DFT results

formula	case	theory	remark	energy with respect to surface-adsorbed F [eV]
interstitial F in the subsurface of Si-terminated PtSi(011)	axes b < a < c, the most weakly bound atom of an adsorbed layer of 10.1 F atoms/nm² (8 per cell), with the others left on the surface, most stable site up to 2.37 Å deep	RPBE on rescaled rev-vdW-DF2 geometries	the same calculation in rev-vdW-DF2 missed its lab check on pure metals; the layer reconstructs the surface, and other reconstructions may be lower; metastable, as a structure with a displaced host atom lies lower; reference state: metastable, as a structure with a displaced host atom lies lower	3.27
interstitial F in the subsurface of Al-terminated RuAl(100)	the most weakly bound atom of an adsorbed layer of 9.8 F atoms/nm² (7 per cell), with the others left on the surface, most stable site up to 2.15 Å deep	r2SCAN+rVV10 on rescaled rev-vdW-DF2 geometries	the same calculation in rev-vdW-DF2 missed its lab check on pure metals	2.50
subsurface F_i beneath Si/Ti-terminated TiSi(210)	axes b < c < a, the most weakly bound atom of an adsorbed layer of 5.1 F atoms/nm² (5 per cell), with the others left on the surface, most stable site up to 2.15 Å deep	rev-vdW-DF2	this method missed its lab check on pure metals	1.71
subsurface interstitial F under the Si-terminated C49-TiSi2(021) surface	axes a < c < b, the most weakly bound atom of an adsorbed layer of 9.8 F atoms/nm² (8 per cell), with the others left on the surface, most stable site 2.37 to 4.73 Å deep	BEEF-vdW on rescaled rev-vdW-DF2 geometries	the same calculation in rev-vdW-DF2 missed its lab check on pure metals; the real surface would probably be partly covered by its own adatoms	3.54
atomic fluorine incorporated interstitially in tetragonal WSi2 just below its Si-terminated (112) facet	the most weakly bound atom of an adsorbed layer of 4.8 F atoms/nm² (4 per cell), with the others left on the surface, most stable site up to 2.15 Å deep	BEEF-vdW on rescaled rev-vdW-DF2 geometries	the same calculation in rev-vdW-DF2 missed its lab check on pure metals; a host atom moved far off its site	4.21